the gas-phase reaction W(PF3)4 → W(PF3)3 + PF3 / PBE0-D3(BJ) / W-P distance to the leaving ligand in the reactant 2.339 Å / total Wiberg-Mayer bond order to the leaving ligand 0.78 / relaxed force constant of the bond that breaks 183 N/m / Bader charge on the leaving ligand in the reactant -0.15 e / electronic dissociation energy to unrelaxed fragments 211 kJ/mol
Si on C's site near the interface of SiO2 on the polar faces of 4H-SiC, 3.8 Å into the 4H-SiC from interface 1, the Si face, (0001), of 4H-SiC against SiO2, at a site bonded to 4 Si / DFT-HSE06 (remark: one site in one model; one charge is only metastable; this method missed its lab check) / vertical level above valence band of 4H-SiC (charge +2 to +1) 0.07 eV / relaxation energy after the vertical transition (charge +2 to +1) 0.36 eV / mass-weighted displacement ΔQ between the charge states (+2/+1) 0.9 amu^½ Å
the reaction hfac* → CF3C(O)CC(CF3)O* + H* on Ru(0001), hfac: hexafluoroacetylacetonate / optB88-vdW//rev-vdW-DF2 (remark: not checked against measurements) / reaction energy (each species adsorbed separately) 0.11 eV
monoclinic Ga2O3, arsenic at the oxygen position (As_O), charge +2, spin 1/2, on the O site with 3 Ga at a mean 1.91 Å, about C1 symmetry, nucleus: Ga with 4 O at 1.82 to 1.89 Å, 3.06 Å from the atom with the most spin / r2SCAN on HSE06 geometries (remark: this charge is never the stable one; the isotropic part lacks core polarization; in a test radical the isotropic part was over 25% off the all-electron value) / isotropic ⁶⁹Ga hyperfine coupling a -24.8 MHz / axial ⁶⁹Ga hyperfine coupling b (A∥ = a + 2b) 0.72 MHz
the gas-phase dissociative ionization e⁻ + BiS → Bi + S⁺ + 2 e⁻ / PBE0-D3(BJ)//ωB97X-D3(BJ) (remark: not checked against measurements) / thermochemical threshold energy at 0 K 13.77 eV
AlMe2Cl adsorbed on amorphous Si3N4 with 4.3 F and 4.3 NH per nm², adsorbed without dissociation, 0.86/nm² / ωB97M-V//r2SCAN+rVV10 (remark: not checked against measurements; one small patch, and a learned potential made the glass; the surface is metastable, as it has a lower form) / adsorption energy (against half a free [AlMe2Cl]2 molecule) -0.63 eV
Si(111) with one H bonded to every outermost Si atom, etch step (*Si)SiH(OH)2 + H(g) → *Si• + SiH2(OH)2(g) (H• breaking the last Si-Si back bond), 1.15 nm² slab cell / HSE06-D3(BJ)//r2SCAN+rVV10 with a ωB97M-V cluster correction (remark: r2SCAN+rVV10 missed its lab check on barriers; no saddle was found; semilocal DFT tends to lower or remove radicals' barriers) / overall barrier (largest rise from any state to a later one, desorption included) 0.34 eV
amorphous Al2O3 surface with F at an areal density of 7.2 atoms/nm², surface O atom (bonded to 3 Al; 2.3 Å below the surface's top heavy atom) / PBEsol ΔSCF on r2SCAN+rVV10 geometries (remark: its lab check passed, but had no case like this; one small patch, and a learned potential made the glass; the surface is metastable, as it has a lower form) / core-level O 1s binding energy (from the vacuum level, calibrated to one measured line) 538.73 eV / core-level O 1s binding-energy shift (relative to the substrate's own line) 0.99 eV
the reaction CH3CCHCCH2* → CH2CCHCCH2* + H* on Al/Ni-terminated NiAl(110) / r2SCAN+rVV10//rev-vdW-DF2 (remark: the same calculation in rev-vdW-DF2 missed its lab check) / activation barrier from the adsorbed reactant 0.65 eV
amorphous In-Ga-Zn oxide (In:Ga:Zn = 1:1:4), O atom (neighbours Zn at 1.93 Å (which has 4 O), Zn at 1.95 Å (4 O), Zn at 1.99 Å (4 O), Zn at 2.03 Å (3 O); 2.96 Å from the defect) at an O vacancy (charge 0; the missing O was bonded to 1 In, 1 Ga and 1 Zn; nearest metals In at 1.1 Å, Zn at 1.8 Å, Ga at 2.9 Å, Zn at 3.1 Å and Zn at 3.3 Å), 1 eV broadening, energy scale calibrated to ZnO's measured peak / r2SCAN with a full core hole (remark: not checked against measurements; a learned potential made the glass) / peak cross-section of the O K-edge absorption (1st of 2 peaks) 1.07 Mb / peak cross-section of the O K-edge absorption (2nd of 2 peaks) 0.37 Mb
HfSiO4 [I41/amd], B on Si's site next to F on O's site, charge 0, Cs symmetry, local vibrational mode: the highest of 3 / HSE06 at r2SCAN's lattice (remark: its lab check passed, but had no case like this) / harmonic wavenumber 1236 cm-1
amorphous HfO2 with 6.7 OH/nm², reaction O-H* + HfI4 → O-HfI3* + HI at a full inhibitor layer of bis(dimethylamino)dimethylsilane (bound by SiMe2(NMe2)2 + H* → SiC4H12N* + C2H7N; 1.7 per nm²), 1.19 nm² surface unit cell, gas-phase pressure of 10 Pa / transition-state theory on optB88-vdW//r2SCAN+rVV10 (remark: not checked against measurements; includes a rearrangement of the surface; one patch of a glass that a learned potential made; other bonds change too; with estimated vibrations) / Arrhenius activation energy of desorption of the gaseous product (250 °C) 0.44 eV / log10 of the rate constant of desorption of the gaseous product in s⁻¹ (250 °C) 11.2
MgO, scandium at the magnesium position (Sc_Mg), q = +1, defect density 1×10²⁰ cm⁻³, RTA at 300 K, without phonon-carrier scattering / PBEsol (partly with r2SCAN force constants) + T-matrix and Boltzmann transport (remark: the same calculation in r2SCAN missed its lab check on dopants that give free carriers; the defect's scattering is probably a little low) / phonon frequency (below which 50% of the heat is carried) 6.1 THz / phonon mean free path (below which 50% of the heat is carried) 36 nm
gaseous AlCpH2⁻, doublet, rearranged, anion of: (cyclopentadienyl)dihydridoaluminium / ωB97X-D3(BJ) (remark: the ion is at best metastable) / Hirshfeld charge on the Al atom -0.01 e / Hirshfeld spin population on the Al atom 0.77
free-standing (111) slab of polar orthorhombic (Pca21) ZrO2 with 8 cation layers, polarization along c, H2O adsorbed on both sides, 4 per side per 46 Å² surface cell / r2SCAN+rVV10 (remark: not checked against measurements) / spacing between cation layers 1 and 2 (counted from the polarization's positive face) 2.996 Å / spacing between cation layers 2 and 3 (counted from the polarization's positive face) 2.986 Å / spacing between cation layers 3 and 4 (counted from the polarization's positive face) 2.985 Å / spacing between cation layers 4 and 5 (counted from the polarization's positive face) 2.985 Å / spacing between cation layers 5 and 6 (counted from the polarization's positive face) 2.985 Å / spacing between cation layers 6 and 7 (counted from the polarization's positive face) 2.983 Å
zinc blende GaN with Zn on 12.5% of the cation sites and Hf on 12.5% of the cation sites, stress-free, one quasi-random Ga36Zn6Hf6N48 cell / r2SCAN+rVV10 (remark: not checked against measurements) / lattice constant a 4.556 Å
pristine Mo(110), MoCl5 adsorbed on a full inhibitor layer of N,N-dimethylaniline (bound by PhNMe2 → C8H10N* + ½ H2; 2.0 per nm²), in-plane cell area 1.54 nm² / r2SCAN+rVV10 / shortest distance from the molecule's Cl to the surface's Mo 2.52 Å / height of the precursor's Mo above the undisturbed layer's top heavy atom 0.4 Å / net Bader charge of the adsorbed molecule -1.52 e
gas-phase reaction Pd(dmp)2 → Pd(dmp) + dmp, dmp: 3-dimethylaminopropyl / CCSD(T)//PBE0-D3(BJ) (remark: not checked against measurements) / bond dissociation enthalpy at 298 K 365.9 kJ/mol
polar orthorhombic (Pca21) ZrO2 with Ba on 3.12% of the cation sites and compensating vacancies on 1.56% of the O sites, (111) film at 0% biaxial strain, one quasi-random Zr31BaO63 cell, uniform polarization reversal with oxygen crossing the cation planes, through Pbcm / r2SCAN+rVV10 / volume per cation site (at the transition state) 33.65 Å³ / calculated band gap (at the transition state) 3.93 eV
a-SiN:H ([H] = 20 at.%, cell composition Si44N62H26), one Ne atom, one cell's bottleneck, 9 Si/9 N ring, center 1.43 Å from nearest undisplaced glass atom, min. contact Ne–H 1.96 Å / transition-state theory on r2SCAN+rVV10 (remark: not checked against measurements; the glass is a bond-switching model; uncertain by an order of magnitude or more; a real film may be far more permeable) / log10 of the permeability in mol/(m s Pa) (that cell's, dilute gas, 25 °C) -28.7 / log10 of the permeability in mol/(m s Pa) (that cell's, dilute gas, 200 °C) -23.2 / log10 of the permeability in mol/(m s Pa) (that cell's, dilute gas, 400 °C) -20.5
aqueous conversion of [La(HO2)3(H2O)3] (roughly tricapped trigonal prismatic, singlet, ligand bound by 3 O and 3 OH, protonated at coordinated O ×3) to [La(HO2)3(H2O)2] (square antiprismatic, singlet, ligand bound by 3 O and 3 OH, protonated at coordinated O ×3), balanced by liquid water; ligand, in any protonation state: peroxide / PBE0-D3(BJ)/SMD//B3LYP-D4 with no outer waters (remark: not checked against measurements) / standard Gibbs energy change at 25 °C -1.7 kJ/mol
gas-phase dissociation MoCpH2 → MoCpH + H / ωB97M-V//ωB97X-D3(BJ) (remark: not checked against measurements; a ground state's spin is unsure) / bond dissociation energy at 0 K 2.81 eV
H_i in a-InGaZnO4 (quench rate 3 K/ps), charge state -1, H bonded to two Zn atoms (1.65 and 1.82 Å), closest O 2.73 Å away from H / DFT-r2SCAN (remark: a learned potential made the glass; this method's wavenumbers just missed their lab check) / highest harmonic wavenumber of H 1446 cm-1 / Bader charge of H -0.43 e
reaction HCl* + O* → OH* + Cl* on Si-terminated C49-TiSi2(021) (axes a < c < b) / optB88-vdW//rev-vdW-DF2 (remark: the same calculation in rev-vdW-DF2 missed its lab check) / activation barrier from the separately adsorbed reactants 0.01 eV